Q: What does rSCAN give for ordered K0.6Na0.4Br (I4/mmm) (on the lattice of K3In2Br5)?
A: The hole mass (harmonic mean over directions) is 1.724 m_e.

Q: What does r2SCAN give for zinc metavanadate (Amm2) (remark: doubtful)?
A: The hole mass (harmonic mean over directions) is 1.740 m_e.